Calculations on ilmenite CdSnO₃ ((101̄0) in-plane biaxial strain of +3%) with PBE+D3(BJ) yield a theoretical min. direct gap of 1.006 eV. In experiments on unstrained CdSnO3 (ilmenite, R-3), the band gap is 3.07 eV.